DFT results

formula & case & theory & remark & result \\
\hline
C6H6/C54-TiSi2(111) (Si-terminated, Si precoverage 18.4 nm⁻²) & 1.36 nm² cell & rev-vdW-DF2 & the surface itself rearranges; the layer rearranges into a lower form than its reference; an adsorbed state may be short-lived; the layer is metastable & q_Bader(ads) -1.12 e; ΔWF on adsorption -0.40 eV; highest harmonic wavenumber of the adsorbate 3080 1/cm \\
SiHF adsorbed on Mo(110) & - & rev-vdW-DF2 & - & q_Bader(ads) -0.47 e; work function change upon adsorption at one adsorbate per 1.12 nm² 0.28 eV; highest harmonic wavenumber of the adsorbate 1541 1/cm \\